Computed values

* a Wulff-shaped particle of brookite (Pbca) TiO2, with water at a chemical potential of -1.5 eV from a free molecule's energy at 0 K, from bulk and surface energies alone: PBEsol on r2SCAN+rVV10 geometries (remark: the same calculation in r2SCAN+rVV10 missed its lab check; probably wrong, as the bulk phases come out in the wrong order) equivalent sphere diameter above which it is more stable than the rutile (P42/mnm) phase (at that phase's density) 3.0 nm